Relaxed structures from a DFT study of interstitial H near the interface of Al2O3 on Ge(001)

They can include metastable forms and reference structures, such as a clean host or a free molecule. Learned potentials proposed many of the starting structures, and made any amorphous part.

A periodic cell (Al52Ge96H5O90, charge +1), relaxed in r2SCAN:
243
Lattice="11.3521 0 0 0 11.3521 0 0.9681 0.4424 29.8057" pbc="T T T"
O 8.515 8.69 0.069
Ge 4.335 10.331 0.263
Ge 7.598 1.427 0.43
Ge 4.356 4.201 0.513
Ge 1.975 1.958 0.59
Ge 10.541 4.954 0.724
Ge 1.091 6.552 0.808
Ge 7.348 7.466 0.841
Ge 9.89 9.623 0.893
Ge 5.957 2.813 1.793
Ge 0.171 3.05 1.888
Ge 5.548 8.752 1.888
Ge 3.16 0.254 2.019
Ge 3.028 5.682 2.006
Ge 8.756 5.868 2.096
Ge 8.69 11.365 2.074
Ge 0.198 8.41 2.154
Ge 10.171 1.521 3.34
Ge 7.282 4.327 3.308
Ge 1.618 10.097 3.333
Ge 4.416 7.18 3.379
Ge 7.176 9.963 3.408
Ge 4.591 1.553 3.464
Ge 1.659 4.262 3.463
Ge 10.11 7.173 3.655
Ge 0.213 0.117 4.807
Ge 8.728 2.935 4.767
Ge 5.876 5.759 4.771
Ge 3.022 8.637 4.786
Ge 5.925 0.092 4.88
Ge 3.107 2.916 4.873
Ge 0.251 5.709 4.899
Ge 8.657 8.649 4.902
Ge 4.463 10.025 6.237
Ge 1.665 1.492 6.261
Ge 7.344 1.53 6.263
Ge 10.147 4.316 6.256
Ge 4.488 4.381 6.261
Ge 1.632 7.217 6.258
Ge 7.28 7.165 6.262
Ge 10.123 10.078 6.256
Ge 8.755 0.137 7.705
Ge 11.582 2.926 7.668
Ge 5.91 2.955 7.668
Ge 3.073 5.807 7.67
Ge 8.747 5.768 7.659
Ge 5.882 8.62 7.663
Ge 11.544 8.628 7.659
Ge 3.077 11.432 7.678
Ge 4.498 1.52 9.097
Ge 10.185 1.538 9.119
Ge 1.648 4.372 9.086
Ge 7.349 4.356 9.083
Ge 4.482 7.22 9.091
Ge 10.147 7.197 9.107
Ge 1.635 10.034 9.068
Ge 7.318 10.044 9.093
Ge 3.042 2.919 10.507
Ge 8.76 2.954 10.521
Ge 5.941 5.81 10.455
Ge 11.601 5.797 10.532
Ge 3.047 8.629 10.482
Ge 8.734 8.63 10.527
Ge 5.948 11.492 10.537
Ge 11.623 11.474 10.496
Ge 4.517 4.379 11.81
Ge 10.204 4.334 11.943
Ge 7.304 7.198 11.949
Ge 4.458 10.064 11.868
Ge 10.183 10.098 11.885
Ge 1.638 1.508 12.002
Ge 7.392 1.55 11.999
Ge 1.655 7.26 11.961
Ge 3.139 5.773 13.243
Ge 5.905 3.04 13.295
Ge 8.791 5.773 13.318
Ge 5.832 8.664 13.295
Ge 11.594 8.76 13.348
Ge 3.104 11.428 13.388
Ge 8.904 11.506 13.411
Ge 11.512 2.861 13.456
Ge 1.768 4.314 14.63
Ge 7.313 10.086 14.608
Ge 4.628 1.489 14.71
Ge 4.448 7.2 14.742
Ge 10.164 7.3 14.675
Ge 7.431 4.31 14.771
Ge 1.618 10.15 14.918
Ge 10.099 1.609 15.152
Ge 11.744 5.889 15.83
Ge 6.419 0.497 15.987
Ge 6.25 6.065 15.97
Ge 8.55 8.588 16.024
Ge 3.093 2.799 16.08
Ge 2.776 8.37 16.152
Ge 7.928 2.461 16.382
Ge 0.56 0.44 16.57
O 7.454 7.248 16.672
O 1.477 7.075 16.82
H 11.03 5.206 17.01
O 1.762 1.915 17.077
O 6.386 3.127 17.379
O 9.115 9.501 17.377
H 5.885 11.523 17.37
O 3.599 9.129 17.464
O 3.58 3.556 17.623
O 5.767 5.86 17.699
O 8.712 2.318 18.081
O 11.729 11.015 18.103
O 6.506 9.18 18.193
Al 5.259 4.23 18.364
Al 1.848 3.155 18.548
Al 6.62 7.359 18.516
Al 0.994 6.771 18.577
Al 4.81 9.206 18.677
O 1.691 5.1 18.806
Al 7.074 2.438 19.004
O 11.421 3.073 18.975
Al 8.35 9.393 18.984
O 1.284 8.329 19.207
O 5.785 1.331 19.281
O 10.759 6.219 19.337
O 8.146 7.591 19.397
Al 11.715 9.788 19.389
Al 9.889 2.232 19.542
O 5.089 7.702 19.563
O 6.65 4.008 19.694
O 4.384 4.788 19.8
O 10.072 9.184 19.838
O 4.482 10.418 19.929
Al 11.226 4.593 20.031
O 7.718 10.676 20.068
O 2.498 3.015 20.207
Al 6.04 11.327 20.246
Al 2.73 4.937 20.313
Al 9.796 7.454 20.314
O 8.128 1.911 20.396
O 10.287 0.702 20.565
O 9.815 3.739 20.715
O 1.382 10.703 20.721
Al 5.663 4.457 21.084
O 2.995 6.588 21.07
Al 3.128 10.499 21.094
Al 4.555 7.511 21.241
O 1.089 4.992 21.282
Al 8.582 0.33 21.361
Al 11.631 0.436 21.672
Al 8.476 3.111 21.664
O 5.687 6.143 21.691
O 11.207 7.418 21.713
Al 2.729 2.386 21.839
O 8.813 6.998 21.828
Al 1.434 6.648 21.899
O 3.487 0.673 22.045
O 4.608 3.326 22.002
O 3.559 9.012 22.006
O 6.284 11.547 22.034
O 6.268 8.535 22.136
O 7.301 4.216 22.336
Al 7.105 7.002 22.276
O 0.998 1.878 22.35
O 8.902 1.657 22.632
O 8.529 10.35 22.69
Al 10.093 7.128 23.043
Al 4.938 0.654 23.119
Al 6.79 9.905 23.107
O 11.286 10.906 23.203
O 2.585 3.311 23.433
O 1.772 6.75 23.566
Al 4.297 3.566 23.7
Al 3.914 9.097 23.748
O 7.412 6.445 23.949
O 5.166 10.423 23.927
Al 9.764 10.248 23.989
Al 0.949 2.706 24.059
Al 7.126 4.579 24.079
O 10.464 5.792 24.218
O 10.045 8.459 24.199
O 4.796 1.955 24.323
Al 8.944 1.808 24.364
O 4.477 7.641 24.42
O 10.378 2.923 24.456
O 5.32 4.79 24.523
O 7.418 2.736 24.55
O 2.651 10.056 24.632
Al 1.093 10.928 24.577
Al 0.867 5.929 24.697
O 7.213 9.127 24.849
O 1.39 1.256 25.097
O 9.05 11.518 25.084
O 1.048 4.262 25.218
Al 9.921 4.449 25.344
Al 4.966 6.369 25.433
Al 7.717 7.456 25.367
O 8.17 4.717 25.636
O 11.334 10.027 25.634
Al 10.785 8.235 25.944
Al 4.718 1.998 26.102
O 12.105 6.953 26.149
Al 7.42 3.188 26.285
Al 6.549 9.929 26.305
Al 3.351 10.178 26.323
O 6.672 0.4 26.41
O 9.123 7.578 26.414
O 3.794 0.577 26.482
O 6.402 6.895 26.468
O 3.247 2.993 26.616
O 3.845 5.92 26.739
Al 2.177 1.467 26.809
O 8.748 2.166 26.755
O 5.851 2.998 26.942
O 2.838 8.549 26.946
Al 8.574 11.675 26.94
Al 12.18 4.057 26.971
O 10.441 4.185 27.016
O 4.979 9.616 26.97
H 6.249 0.594 27.262
Al 2.23 6.864 27.261
O 1.79 10.979 27.273
O 8.047 9.905 27.353
O 12.104 2.375 27.456
Al 11.391 10.487 27.466
O 10.244 0.443 27.599
Al 10.297 2.333 27.711
Al 3.584 4.379 27.665
O 10.786 8.842 27.678
O 1.904 5.072 27.863
Al 9.063 8.563 27.985
Al 6.435 6.785 28.271
Al 4.012 8.589 28.338
O 6.066 5.177 28.83
O 7.843 0.858 28.869
O 8.042 7.357 28.898
O 2.627 1.353 29.001
O 2.593 7.411 28.969
Al 2.233 11.021 29.027
H 10.984 5.176 29.123
O 5.351 7.832 29.064
H 7.119 11.618 29.18
O 9.804 2.717 29.369
O 3.922 3.733 29.417
O 3.605 10.006 29.415
O 11.917 10.608 29.351

A periodic cell (Al52Ge96H5O90, net moment 1 μB), relaxed in r2SCAN:
243
Lattice="11.3521 0 0 0 11.3521 0 0.9681 0.4424 29.8057" pbc="T T T"
O 8.521 8.781 0.091
Ge 4.427 4.22 0.448
Ge 7.618 1.436 0.472
Ge 2.114 2.064 0.565
Ge 4.118 10.165 0.624
Ge 10.55 4.916 0.688
Ge 1.098 6.527 0.786
Ge 7.425 7.469 0.821
Ge 9.935 9.677 0.903
Ge 5.934 2.788 1.792
Ge 0.189 3.005 1.827
Ge 5.613 8.658 1.941
Ge 3.046 5.644 1.969
Ge 2.98 0.285 2.136
Ge 8.779 5.825 2.083
Ge 0.201 8.382 2.144
Ge 8.718 11.38 2.115
Ge 7.27 4.301 3.299
Ge 10.197 1.537 3.361
Ge 1.651 4.233 3.429
Ge 4.379 7.134 3.4
Ge 1.597 10.008 3.422
Ge 7.189 9.978 3.43
Ge 4.587 1.514 3.469
Ge 10.106 7.152 3.646
Ge 0.202 0.094 4.833
Ge 8.716 2.919 4.776
Ge 5.878 5.733 4.774
Ge 3.009 8.571 4.846
Ge 5.912 0.074 4.907
Ge 3.097 2.896 4.861
Ge 0.252 5.681 4.887
Ge 8.65 8.619 4.906
Ge 1.666 1.473 6.27
Ge 7.34 1.516 6.282
Ge 10.141 4.298 6.257
Ge 4.478 4.351 6.262
Ge 7.273 7.141 6.272
Ge 1.621 7.157 6.298
Ge 4.457 9.991 6.257
Ge 10.11 10.055 6.271
Ge 5.895 2.931 7.679
Ge 11.575 2.904 7.674
Ge 8.745 5.745 7.668
Ge 3.067 5.754 7.696
Ge 5.879 8.593 7.681
Ge 11.534 8.598 7.669
Ge 3.073 11.41 7.692
Ge 8.743 11.462 7.72
Ge 4.492 1.496 9.115
Ge 10.18 1.513 9.126
Ge 1.641 4.333 9.111
Ge 7.34 4.334 9.089
Ge 4.474 7.188 9.101
Ge 10.14 7.173 9.123
Ge 1.626 10.01 9.077
Ge 7.312 10.018 9.112
Ge 3.031 2.883 10.528
Ge 8.754 2.931 10.528
Ge 5.936 5.785 10.469
Ge 11.596 5.772 10.545
Ge 3.04 8.604 10.489
Ge 8.728 8.605 10.542
Ge 11.618 11.452 10.51
Ge 5.942 11.469 10.552
Ge 4.51 4.353 11.82
Ge 4.45 10.04 11.879
Ge 10.177 10.075 11.897
Ge 1.633 1.48 12.024
Ge 7.388 1.529 12.01
Ge 10.199 4.31 11.954
Ge 1.651 7.237 11.972
Ge 7.298 7.176 11.964
Ge 5.9 3.019 13.307
Ge 3.135 5.75 13.255
Ge 8.786 5.75 13.327
Ge 5.825 8.641 13.308
Ge 11.591 8.74 13.361
Ge 3.1 11.403 13.406
Ge 8.902 11.487 13.424
Ge 11.509 2.841 13.471
Ge 1.766 4.294 14.647
Ge 7.305 10.07 14.618
Ge 4.625 1.471 14.726
Ge 10.162 7.276 14.683
Ge 7.425 4.292 14.782
Ge 4.444 7.176 14.756
Ge 1.613 10.132 14.934
Ge 10.097 1.596 15.165
Ge 11.738 5.867 15.847
Ge 6.418 0.482 16.002
Ge 6.247 6.045 15.989
Ge 8.547 8.569 16.023
Ge 3.099 2.787 16.103
Ge 2.771 8.348 16.159
Ge 7.928 2.45 16.395
Ge 0.564 0.436 16.582
O 7.456 7.23 16.679
O 1.472 7.056 16.831
H 11.026 5.182 17.027
O 1.771 1.906 17.1
O 6.396 3.135 17.395
O 9.125 9.488 17.366
H 5.876 11.506 17.38
O 3.609 9.107 17.461
O 3.591 3.548 17.645
O 5.772 5.851 17.722
O 8.726 2.324 18.083
O 11.729 11.009 18.11
O 6.512 9.169 18.193
Al 5.268 4.225 18.401
Al 6.63 7.352 18.532
Al 1.867 3.153 18.579
Al 1.01 6.767 18.595
Al 4.815 9.188 18.677
O 1.71 5.099 18.824
Al 7.085 2.436 19.012
O 11.44 3.072 18.997
Al 8.376 9.383 18.981
O 1.305 8.332 19.205
O 5.806 1.311 19.26
O 10.776 6.216 19.347
O 8.165 7.585 19.392
Al 11.731 9.787 19.399
Al 9.898 2.234 19.556
O 5.1 7.694 19.573
O 6.65 3.992 19.725
O 4.397 4.78 19.838
O 10.09 9.177 19.829
O 4.493 10.409 19.916
O 7.749 10.675 20.047
Al 11.24 4.592 20.053
O 2.525 3.024 20.234
Al 6.063 11.303 20.221
Al 2.741 4.942 20.339
Al 9.813 7.454 20.325
O 8.14 1.917 20.392
O 10.295 0.714 20.577
O 9.82 3.747 20.717
O 1.397 10.712 20.713
Al 5.674 4.449 21.134
O 3.003 6.597 21.074
Al 3.141 10.498 21.087
O 1.101 5 21.302
Al 4.569 7.514 21.259
Al 8.57 0.336 21.373
Al 11.658 0.463 21.667
Al 8.473 3.127 21.662
O 5.699 6.148 21.703
O 11.218 7.431 21.712
O 8.826 7.015 21.831
Al 2.789 2.402 21.872
Al 1.445 6.663 21.912
O 3.513 0.669 22.022
O 3.566 9.014 22.001
O 6.327 11.538 21.996
O 4.641 3.305 22.065
O 6.295 8.54 22.124
O 1.031 1.907 22.336
O 7.324 4.245 22.349
Al 7.121 7.004 22.284
O 8.872 1.673 22.627
O 8.545 10.36 22.697
Al 4.976 0.633 23.067
Al 10.101 7.166 23.055
Al 6.814 9.889 23.13
O 11.314 10.927 23.186
O 2.651 3.264 23.493
O 1.787 6.79 23.572
Al 4.37 3.482 23.813
Al 3.914 9.1 23.75
O 5.175 10.41 23.884
Al 0.971 2.722 24.048
O 7.441 6.479 23.96
Al 9.791 10.297 23.991
Al 7.184 4.617 24.105
O 10.462 5.84 24.217
O 10.073 8.512 24.195
O 4.929 1.862 24.322
Al 8.951 1.847 24.351
O 10.387 2.925 24.428
O 4.508 7.644 24.392
O 5.371 4.801 24.529
O 7.462 2.806 24.59
O 2.668 10.076 24.634
Al 1.115 10.956 24.564
Al 0.859 5.984 24.701
O 7.213 9.154 24.868
O 1.401 1.27 25.081
O 0.971 4.298 25.148
O 9.11 11.58 25.073
Al 10.032 4.447 25.37
Al 4.992 6.38 25.42
Al 7.731 7.496 25.381
O 11.359 10.084 25.637
O 8.258 4.774 25.665
Al 10.805 8.307 25.949
Al 5.303 1.528 26.066
O 12.102 7.034 26.127
O 6.689 0.426 26.238
Al 7.434 3.298 26.338
Al 6.538 10.024 26.31
Al 3.352 10.218 26.337
O 9.137 7.673 26.417
O 3.838 0.636 26.451
O 6.425 6.904 26.471
O 2.884 3.17 26.608
O 3.859 5.976 26.721
Al 2.253 1.506 26.767
O 5.799 3.025 26.84
Al 8.492 0.404 26.898
O 8.702 2.231 26.855
Al 1.032 3.91 26.922
O 2.842 8.576 26.941
O 10.581 4.117 27.02
O 4.976 9.65 26.989
Al 2.202 6.899 27.261
O 1.841 11.01 27.292
O 8.012 9.981 27.388
O 12.102 2.251 27.517
Al 11.401 10.582 27.465
O 10.172 0.455 27.605
Al 3.549 4.431 27.581
Al 10.311 2.352 27.743
O 10.805 8.927 27.692
O 1.861 5.166 27.84
Al 9.078 8.667 27.967
Al 6.494 6.821 28.271
Al 4.021 8.596 28.319
O 6.372 5.217 28.92
O 8.084 7.453 28.881
O 7.829 0.809 28.978
O 2.797 1.39 29.018
O 2.59 7.452 28.969
Al 2.268 11.101 29.047
H 10.981 5.164 29.089
O 5.351 7.818 29.055
O 4.03 3.881 29.256
H 5.826 11.228 29.257
H 7.793 11.245 29.28
O 9.811 2.744 29.416
O 11.939 10.719 29.371
O 3.578 9.976 29.472

A periodic cell (Al52Ge96H5O90, charge -1), relaxed in r2SCAN:
243
Lattice="11.3521 0 0 0 11.3521 0 0.9681 0.4424 29.8057" pbc="T T T"
O 8.579 8.728 0.114
Ge 7.58 1.434 0.431
Ge 4.461 4.229 0.388
Ge 2.301 2.072 0.575
Ge 10.571 4.822 0.713
Ge 1.102 6.475 0.775
Ge 7.459 7.426 0.818
Ge 4.054 10.082 0.782
Ge 9.969 9.663 0.92
Ge 5.858 2.727 1.774
Ge 0.233 2.874 1.787
Ge 3.054 5.585 1.959
Ge 5.635 8.579 1.971
Ge 8.764 5.732 2.074
Ge 8.694 11.359 2.079
Ge 2.768 0.153 2.198
Ge 0.191 8.313 2.161
Ge 7.235 4.212 3.292
Ge 4.487 1.407 3.422
Ge 10.179 1.502 3.352
Ge 1.625 4.174 3.405
Ge 4.365 7.065 3.416
Ge 7.184 9.951 3.425
Ge 1.565 9.861 3.53
Ge 10.071 7.083 3.635
Ge 3.07 2.84 4.842
Ge 8.687 2.85 4.78
Ge 5.862 5.66 4.776
Ge 11.508 11.377 4.842
Ge 0.231 5.62 4.878
Ge 3.002 8.463 4.91
Ge 8.632 8.57 4.899
Ge 5.866 11.383 4.888
Ge 1.636 1.419 6.259
Ge 7.301 1.459 6.28
Ge 10.114 4.241 6.25
Ge 4.453 4.283 6.26
Ge 1.595 7.066 6.33
Ge 7.252 7.089 6.264
Ge 4.443 9.936 6.265
Ge 10.078 9.999 6.288
Ge 5.87 2.879 7.685
Ge 11.553 2.852 7.671
Ge 3.048 5.675 7.714
Ge 8.729 5.699 7.663
Ge 5.865 8.541 7.686
Ge 11.515 8.545 7.677
Ge 3.051 11.365 7.687
Ge 8.705 11.409 7.726
Ge 4.467 1.448 9.12
Ge 10.155 1.464 9.122
Ge 1.619 4.271 9.125
Ge 7.32 4.291 9.086
Ge 4.454 7.136 9.1
Ge 10.12 7.124 9.128
Ge 1.608 9.966 9.077
Ge 7.288 9.968 9.125
Ge 3.012 2.833 10.541
Ge 8.738 2.892 10.526
Ge 5.921 5.744 10.471
Ge 11.581 5.728 10.549
Ge 3.026 8.563 10.489
Ge 11.6 11.412 10.511
Ge 8.714 8.562 10.55
Ge 5.921 11.427 10.558
Ge 4.493 4.314 11.822
Ge 4.431 10.002 11.885
Ge 10.162 10.038 11.903
Ge 1.615 1.439 12.035
Ge 7.372 1.495 12.011
Ge 10.182 4.271 11.957
Ge 7.282 7.138 11.969
Ge 1.637 7.201 11.973
Ge 5.889 2.99 13.312
Ge 3.126 5.72 13.256
Ge 8.775 5.717 13.33
Ge 5.815 8.611 13.311
Ge 11.584 8.71 13.365
Ge 3.088 11.37 13.415
Ge 8.889 11.458 13.427
Ge 11.496 2.811 13.478
Ge 7.291 10.046 14.624
Ge 4.615 1.444 14.732
Ge 1.756 4.269 14.652
Ge 10.152 7.246 14.684
Ge 7.415 4.266 14.787
Ge 4.435 7.148 14.758
Ge 1.602 10.109 14.943
Ge 10.087 1.569 15.171
Ge 11.732 5.846 15.855
Ge 6.413 0.464 16.011
Ge 6.244 6.028 15.993
Ge 8.546 8.55 16.022
Ge 3.097 2.772 16.108
Ge 2.771 8.332 16.161
Ge 7.93 2.432 16.405
Ge 0.561 0.427 16.588
O 7.455 7.213 16.682
O 1.464 7.045 16.832
H 11.026 5.162 17.039
O 1.77 1.899 17.112
O 6.406 3.132 17.399
O 9.131 9.475 17.359
H 5.861 11.482 17.384
O 3.617 9.092 17.459
O 3.595 3.541 17.646
O 5.767 5.848 17.725
O 8.734 2.321 18.097
O 11.729 11.009 18.119
O 6.52 9.165 18.188
Al 5.273 4.22 18.405
Al 6.635 7.349 18.533
Al 1.873 3.159 18.586
Al 1.014 6.766 18.598
Al 4.823 9.187 18.675
O 1.723 5.104 18.825
Al 7.1 2.447 19.026
O 11.445 3.079 19.008
Al 8.384 9.385 18.976
O 1.309 8.333 19.203
O 5.817 1.327 19.265
O 10.781 6.215 19.351
O 8.173 7.585 19.389
Al 11.74 9.789 19.408
Al 9.905 2.238 19.575
O 5.11 7.699 19.577
O 6.659 4.008 19.717
O 4.407 4.782 19.841
O 10.097 9.18 19.825
O 4.504 10.418 19.906
O 7.762 10.686 20.033
Al 11.249 4.596 20.069
O 2.534 3.034 20.237
Al 6.076 11.31 20.212
Al 2.754 4.954 20.342
Al 9.823 7.46 20.324
O 8.149 1.933 20.414
O 10.302 0.72 20.589
O 9.838 3.747 20.743
O 1.408 10.721 20.713
Al 5.694 4.459 21.136
O 3.019 6.613 21.071
Al 3.155 10.516 21.084
O 1.116 5.017 21.304
Al 4.587 7.532 21.272
Al 8.56 0.344 21.39
Al 11.669 0.473 21.675
Al 8.5 3.123 21.703
O 5.714 6.159 21.7
O 11.233 7.449 21.705
O 8.842 7.034 21.829
Al 2.807 2.413 21.875
Al 1.461 6.683 21.909
O 3.54 0.685 22.011
O 3.577 9.036 21.999
O 6.359 11.56 21.981
O 4.66 3.315 22.064
O 6.31 8.552 22.105
O 1.055 1.913 22.337
O 7.342 4.264 22.338
Al 7.135 7.016 22.28
O 8.884 1.663 22.658
O 8.557 10.354 22.69
Al 5.008 0.657 23.054
Al 10.117 7.193 23.052
Al 6.83 9.884 23.137
O 11.338 10.942 23.195
O 2.667 3.284 23.488
O 1.811 6.811 23.564
Al 4.385 3.497 23.815
Al 3.924 9.136 23.751
O 5.198 10.432 23.864
O 7.456 6.495 23.954
Al 9.807 10.314 23.981
Al 0.991 2.735 24.055
Al 7.199 4.634 24.098
O 10.479 5.862 24.196
O 10.098 8.537 24.191
O 4.953 1.879 24.312
O 4.543 7.672 24.344
Al 8.973 1.853 24.399
O 10.412 2.939 24.401
O 5.383 4.824 24.517
O 7.477 2.832 24.563
O 2.692 10.112 24.642
Al 1.135 10.992 24.586
Al 0.872 6.016 24.693
O 7.219 9.15 24.861
O 1.422 1.301 25.102
O 0.966 4.326 25.131
O 9.132 11.564 25.075
Al 10.065 4.46 25.346
Al 5.004 6.414 25.391
Al 7.752 7.498 25.388
O 8.29 4.794 25.644
O 11.396 10.109 25.657
Al 10.816 8.35 25.953
Al 5.341 1.545 26.056
O 12.103 7.081 26.1
O 6.712 0.429 26.225
Al 7.483 3.311 26.317
Al 6.56 10.029 26.308
O 3.871 0.668 26.446
O 9.158 7.699 26.417
Al 3.368 10.259 26.357
O 6.438 6.898 26.463
O 2.888 3.22 26.579
O 3.82 6.048 26.642
O 8.783 2.227 26.727
Al 2.303 1.547 26.833
O 5.865 3.024 26.826
Al 8.512 0.403 26.924
Al 1.033 3.932 26.908
O 2.841 8.62 26.946
O 10.587 4.13 27.002
O 4.994 9.661 26.987
Al 2.182 6.955 27.244
O 1.875 11.049 27.324
O 8.031 9.988 27.373
O 12.122 2.283 27.534
Al 3.513 4.528 27.519
Al 11.442 10.605 27.494
O 10.194 0.467 27.63
Al 10.334 2.364 27.729
O 10.826 8.954 27.698
O 1.831 5.224 27.788
Al 9.101 8.699 27.982
Al 6.532 6.813 28.269
Al 4.023 8.598 28.319
O 7.81 0.94 28.833
O 8.096 7.494 28.867
O 2.874 1.441 28.963
O 6.574 5.247 29.004
O 2.569 7.467 28.965
O 5.331 7.762 29.023
O 4.111 4.088 29.1
H 10.996 5.125 29.109
Al 2.313 11.16 29.095
H 7.033 11.767 29.083
O 9.777 2.745 29.384
O 11.979 10.732 29.398
O 3.6 9.975 29.468
H 5.772 11.262 29.471
